Calculations on Mg2Au3Al2 (C2/m) with DFT (r2SCAN) yield an electrons per atom (filled shells, Au 5d) of 9.7, a band centre from the Fermi level (filled shells, Au 5d) of -5.69 eV, an electrons per atom (filled shells, Al 3p) of 2.6 and a band centre from the Fermi level (filled shells, Al 3p) of -3.86 eV.
With r²SCAN+U+rVV10, we obtain for KCuMnCl6 (C2) an electrons per atom (filled shells, Cl 3p) of 5.5 and a band centre from the valence band top (filled shells, Cl 3p) of -1.93 eV.
Calculations on CaRuIn4 (Cmcm) with DFT (r2SCAN) yield an electrons per atom (filled shells, Ru 4d) of 7.7, a band centre from the Fermi level (filled shells, Ru 4d) of -1.56 eV, an electrons per atom (filled shells, In 5s) of 1.2, a band centre from the Fermi level (filled shells, In 5s) of -5.40 eV, an electrons per atom (filled shells, In 5p) of 2.1 and a band centre from the Fermi level (filled shells, In 5p) of -2.87 eV.
Calculations on LaAgMgFeO6 (Pc) with r²SCAN+U yield an electrons per atom (filled shells, Ag 4d) of 9.1, a band centre from the valence band top (filled shells, Ag 4d) of -4.23 eV, an electrons per atom (filled shells, La 5d) of 1.2, a band centre from the valence band top (filled shells, La 5d) of -2.98 eV, an electrons per atom (filled shells, La 4f) of 0.2 and a band centre from the valence band top (filled shells, La 4f) of -1.92 eV.
Calculations on CuTa4Se8 (P63/mmc) with DFT (r2SCAN) yield an electrons per atom (filled shells, Cu 3d) of 9.7, a band centre from the Fermi level (filled shells, Cu 3d) of -2.30 eV, an electrons per atom (filled shells, Ta 5d) of 3.9, a band centre from the Fermi level (filled shells, Ta 5d) of -2.86 eV, an electrons per atom (filled shells, Se 4p) of 4.4 and a band centre from the Fermi level (filled shells, Se 4p) of -3.50 eV.
Calculations on K2ZnI4 (P21) with r²SCAN+rVV10 yield an electrons per atom (filled shells, K 3p) of 6.0, a band centre from the valence band top (filled shells, K 3p) of -12.78 eV, an electrons per atom (filled shells, Zn 3d) of 10, a band centre from the valence band top (filled shells, Zn 3d) of -5.94 eV, an electrons per atom (filled shells, I 5p) of 5.6 and a band centre from the valence band top (filled shells, I 5p) of -1.13 eV.
Calculations on PbZrGeO5 (C2/c) with DFT (r2SCAN) yield an electrons per atom (filled shells, Ge 4s) of 0.5, a band centre from the valence band top (filled shells, Ge 4s) of -7.33 eV, an electrons per atom (filled shells, Ge 4p) of 1.0, a band centre from the valence band top (filled shells, Ge 4p) of -4.43 eV, an electrons per atom (filled shells, O 2p) of 5.0 and a band centre from the valence band top (filled shells, O 2p) of -2.62 eV.
Calculations on LaTiAlGe2 (I-4m2) with DFT (r2SCAN) yield an electrons per atom (filled shells, Al 3p) of 2.1, a band centre from the Fermi level (filled shells, Al 3p) of -4.10 eV, an electrons per atom (filled shells, Ge 4s) of 1.3, a band centre from the Fermi level (filled shells, Ge 4s) of -9.09 eV, an electrons per atom (filled shells, Ge 4p) of 2.9 and a band centre from the Fermi level (filled shells, Ge 4p) of -3.20 eV.